r2SCAN+rVV10 predicts that a surface O atom (bonded to H and 2 La, and to Zr of the adsorbate; donating an H bond to O; 0.1 Å below the adsorbate-free surface's top heavy atom) beside the adsorbed product of the step O-H* + O-Zr(C5H5)(NMe2)2* → (O)2Zr(C5H5)(NMe2)* + HNMe2 (earlier: ZrCp(NMe2)3 binds at O-H and loses NMe2 as HNMe2) on hydroxylated hexagonal La2O3(0001), with 10.0 OH per nm² (coverage 0.83 per nm²) (remark: one of several forms of this termination; the surface is metastable, as it has a lower form; the product may have lower forms) has a r(O-H) of 0.96 Å, a distance from O to its nearest bonded La neighbour of 2.51 Å, a longest O–La bond length of 2.53 Å, a distance from surface O to the bonded Zr atom of the adsorbate of 2.25 Å and a H···acceptor distance of the hydrogen bond donated to O of 2.15 Å.
r2SCAN with semicore states gives an In atom (bonded to 5 O at 2.04 to 2.15 Å) in a-In–Ga–Zn–O with cation ratio In:Ga:Zn = 10:1:1 (defect-free, quenched sample 5) (remark: such values missed their lab check, which had only other elements; a learned potential made the glass) a ¹¹⁵In NMR quadrupolar coupling parameter C_Q of 188 MHz.
r2SCAN with half a core hole gives an O atom (neighbours Zn at 1.97 Å (which has 4 O), Zn at 2.02 Å (5 O), In at 2.13 Å (6 O), In at 2.17 Å (6 O)) in non-crystalline In-Zn oxide of metal composition In:Zn = 2:1 (defect-free, quenched sample 5, 1 eV broadening, energy scale calibrated to ZnO's measured peak) (remark: such values missed their lab check; a learned potential made the glass) an O K-edge absorption threshold (taken at a cross-section of 0.25 Mb) of 531.99 eV, a center of gravity of the O K-edge absorption from 528 to 548 eV of 538.75 eV, a position of the 1st of 2 absorption peaks at the O K edge of 536.5 eV and an O K-edge NEXAFS peak energy (2nd peak out of 2) of 541.7 eV.
HSE06-D3(BJ)//r2SCAN+rVV10 predicts that the reaction NH2* → NH* + H* (decomposition of an adsorbed fragment; the group's H moves to a surface N atom that is three or more bonds from its site, and its N atom bonds to a surface In atom that is two bonds from its site) at two bonded surface atoms (In-NH2 and N-H) on otherwise unpassivated InN(11-20) surface (1.40 nm² cell) (remark: r2SCAN+rVV10 missed its lab check on barriers) has a reaction barrier of 1.11 eV and a reverse barrier height E<sub>b</sub>,rev of 0.24 eV.
optB86b-vdW on r2SCAN geometries gives Ta<sub>4</sub>N<sub>3</sub> (I4/mmm) (vacancy-ordered rock-salt structure) a heat of formation of -1.09 eV per atom.
r2SCAN+rVV10 gives (Ca, Ge)-codoped w-GaN with Ca on 12.5% and Ge on 12.5% of cation sites (stress-free, one quasi-random Ga36Ca6Ge6N48 cell, uniform polarization reversal through the layered hexagonal structure) (remark: this method missed its lab check; real films switch at far lower fields) a theoretical intrinsic coercivity from the steepest slope of the polarization-reversal path, forward of 39.8 MV/cm and an intrinsic coercive field from max. dE/dP along the path, backward switching of 39.9 MV/cm.
LC-ωPBE-D3(BJ)/SMD//B3LYP-D4 gives the aqueous oxidation of the Ge-H bond of GeH<sub>2</sub>(GeH<sub>3</sub>)-H (a germanium cluster model) by H<sub>2</sub>O<sub>2</sub> with NH<sub>3</sub> (3 further explicit waters, etchant at 1 mol/L, its parts already together, one-step oxidation) (remark: this method missed its lab check) a ΔG(separated reactants → reactant complex) at 25 °C of 26.1 kJ mol⁻¹, a Gibbs energy barrier ΔG‡ from separated reactants, new Ge-O and H-O bonds, cleaved Ge-H and O-O bonds and H transfer, 25 °C of 181.0 kJ mol⁻¹ and a ΔG of the product complex vs. separated reactants (25 °C) of -331.2 kJ mol⁻¹.
r2SCAN+rVV10 gives a C atom (bonded to 3 H and O) of intact adsorbed MeOH on chlorinated rutile TiO2(110), with 2.6 terminal Cl and 2.6 bridging Cl per nm² (coverage 0.87 per nm²) a r(C-H) of 1.09 Å, a r(C-O) of 1.44 Å and a vertical position with respect to the top non-H surface atom prior to adsorption of 0.5 Å.
rev-vdW-DF2 predicts that an ordered monolayer of the amine C4H11N (R-NH2 → RNH2*, R = butyl) on pristine (110) facet of Nb (3.72 molecules per nm², 2 per cell) (remark: this kind of calculation missed its lab check; such changes were mostly too negative) has a work function shift relative to the uncoated surface of -2.34 eV.
RPBE on r2SCAN geometries gives Ga on Zr's site in amorphous Ru50Zr50 (mean over sites) (remark: not checked against measurements; a learned potential made the glass; only 1 site gave a value; sites were chosen for an easy hop of the host's atom) an E<sub>b</sub>(solute–V_Zr), neighbouring pair, positive for attraction of 0.05 eV and a migration barrier into a neighboring Zr vacancy of 0.21 eV.
optB88-vdW on rev-vdW-DF2 geometries predicts that an ordered monolayer of the alcohol C18H38O (R-OH → RO* + ½ H2, R = octadecyl) on pristine (0001) facet of Co (5.44 molecules per nm², 2 per cell) (remark: this kind of calculation missed its lab check; such changes were mostly too negative; noisy by about 0.05 eV) has a work function shift relative to the uncoated surface of -1.99 eV.
harmonic transition-state theory on RPBE//rev-vdW-DF2 gives the bond scission of adsorbed POF<sub>3</sub> that gives PF<sub>3</sub>* and O* on rhodium (100) (remark: the reactant is unbound in this method, so this means little) a log₁₀ of the forward rate constant k<sub>f</sub> (s⁻¹) at 200 °C of 11.5, a log₁₀ of the forward rate constant k<sub>f</sub> (s⁻¹) at 300 °C of 11.8 and a log₁₀ of the forward rate constant k<sub>f</sub> (s⁻¹) at 400 °C of 12.0.
RPBE//r2SCAN+rVV10 predicts that the reaction Cr* + ZrCl4(g) → [1 Zr in Cr's place, with 1 Cl adsorbed]* + CrCl3(g) at a top Cr atom (originally bonded to 5 O) on bare Cr2O3(01-12) (1.32 nm² cell) (remark: not checked against measurements) has an energy of reaction for the conversion of 0.00 eV.
HISS gives a P vacancy near the interface of HfO2 on In-terminated InP(001) (2.0 Å into the InP from interface 2, the lower cation-terminated (001) face of InP against HfO2, at a site bonded to 4 In) (remark: one site in one model; the same calculation in HSE06 missed its lab check) an E<sub>t</sub> − E<sub>v</sub> (+3/+1), InP of 0.68 eV.
r²SCAN predicts that beryllium at the gallium position adjacent to tin at the gallium position in β-gallium(III) oxide (in its lowest form at each charge) (remark: the supercell may bias an open shell's anisotropy; not checked against measurements) has a lowest of the three principal elastic dipole components, charge +1, Fermi level pinned to the VBM (positive = lattice dilation) of -1.8 eV, an intermediate principal component of the defect elastic dipole in charge state +1, Fermi energy at the valence-band maximum, positive for a defect that expands the host of -1.1 eV and a largest principal value of the elastic dipole tensor in charge state +1 with the Fermi level at the VBM (positive for lattice expansion) of 0.5 eV.
r2SCAN on HSE06 geometries predicts that carbon at the nitrogen position adjacent to titanium at the aluminum position in wurtzite aluminum nitride (P6<sub>3</sub>mc) (charge -1, spin 1/2, about Cs symmetry, nucleus: Ti with 1 C at 1.93 Å and 3 N at 2.02 to 2.10 Å, part of the defect and with the most spin) (remark: transition-metal guests' couplings missed their lab check; the orbital term is left out, and may be large; in a test radical the isotropic part was over 25% off the all-electron value) has a ⁴⁷Ti anisotropic hyperfine coupling b (A∥ = a + 2b) of 13.8 MHz.
r²SCAN predicts that an O atom (bonded to 3 In and 1 Zn; 2.81 Å from the defect) (the higher in coupling of 2 such) at an O vacancy with one H 4.1 Å away (charge +1; as H on metal; the missing O was bonded to 4 In; the metals nearest to the vacant site are In at 2.2 Å, In at 2.3 Å, In at 2.5 Å, In at 2.7 Å and Zn at 2.9 Å) in amorphous In-Zn oxide (In:Zn = 5:1) (remark: such values missed their lab check; a learned potential made the glass; the sign means little, as η is near 1) has a ¹⁷O quadrupole coupling constant (C_Q) of -1.43 MHz and an electric field gradient asymmetry parameter of 0.93.
HSE06 gives an As dangling bond backed by one each of As, Ga and In, with an Cl atom added, near the interface of Al<sub>2</sub>O<sub>3</sub> on As-terminated In<sub>0.5</sub>Ga<sub>0.5</sub>As(001) (1.3 Å into the In0.5Ga0.5As from interface 2, the lower As-terminated (001) face of In0.5Ga0.5As against Al2O3) (remark: one site in one model; the passivant doesn't stay bonded at the defect; the defect moves or rebonds away from this site; this method missed its lab check) a 75As isotropic hyperfine interaction at the main spin-bearing atom, charge state -1 of 78.7 MHz.
RPBE predicts that Sb_Si substitutional defect at the coincidence-site interface of tetragonal-phase WSi<sub>2</sub>(110) and N-terminated TiN(111) (one solute atom per 0.71 nm², matched at 4:9 surface cells, rotated by 0.2°, TiN strained by 1.2% and 0.4%) (remark: the same calculation in r2SCAN missed its lab check; an idealized interface, with no sites tried inside the TiN; the fracture surfaces are metastable) has a Rice-Wang change in work of separation per solute atom, solute on the WSi<sub>2</sub> fracture surface (negative if embrittling) of -1.83 eV.
LAK on r2SCAN geometries gives an O atom (bonded to 1 Ga and 3 Zn; 2.95 Å from the defect) at an O vacancy (charge 0; the missing O was bonded to 4 Zn; nearest metals Zn at 1.5 Å, Zn at 1.8 Å, Zn at 1.9 Å, Zn at 2.5 Å and Zn at 3.3 Å) in amorphous Ga-Zn oxide (Ga:Zn = 1:5) (remark: such values missed their lab check; a learned potential made the glass) a ¹⁷O quadrupole coupling constant (C_Q) of -2.73 MHz.
PBE0-D3(BJ) on r2SCAN+rVV10 geometries predicts that the reaction Nb-O + H2S → Nb-SH + H-O of one molecule with one Nb-O bond in Nb<sub>2</sub>O<sub>5</sub> glass (mean over 2 typical bonds) (remark: barely checked against measurements; a learned potential made the glass; probably about 0.2 eV too low, to judge by coupled cluster on molecules; the search is unsure in glasses with a metal; many such bonds gave no path; the molecule may have easier ways to react; at some sites the attacked bond doesn't fully break) has an E<sub>TS</sub> (vs. free gas + empty glass) of 0.85 eV.
HSE06 gives iridium at the aluminum position in α-aluminum oxide (charge -2, spin 1, about C3 symmetry, nucleus: O with 4 Al at 1.84 to 2.00 Å, 4.87 Å from the atom with the most spin, mean of 3 alike) (remark: this charge is never the stable one) an a<sub>iso</sub>(¹⁷O) of -1.63 MHz, an anisotropic part b of the ¹⁷O hyperfine interaction (A∥ = a<sub>iso</sub> + 2b) of -0.33 MHz, a ¹⁷O quadrupole coupling constant of 3.09 MHz, an asymmetry parameter η of 0.43, a Voronoi spin population of the atom of 0.004 electrons and an integrated p spin density inside the atomic PAW sphere of 0.002 electrons.
HSE06 ΔSCF predicts that an O atom (bonded to 1 Ga at 2.00 Å and 3 Hf at 2.10 to 2.31 Å; 2.4 Å from the defect's centre; 1.5 Å into the amorphous HfO2 from the interface) at an O vacancy (charge 0; 2.0 Å into the amorphous HfO2 from the interface) in a stack of amorphous HfO2 on amorphous InGa3Zn2O8 (remark: atoms' shifts narrowly missed their lab check; one small model of the interface; this charge may be bound only by the small cell) has an O 1s binding energy shift relative to the average inside the defect-free amorphous HfO<sub>2</sub> of 0.84 eV.
GGA-PBEsol predicts that an ordered alloy with Ti on 1 of 16 Ru sites in Ru (P63/mmc) (neutral Ru15Ti cell of symmetry P-6m2, in tension along [0001], other stresses relaxed) has a tensile Cauchy stress σ at a strain of 12.5% of 39.1 GPa and a tensile Cauchy stress σ at a strain of 15% of 38.3 GPa.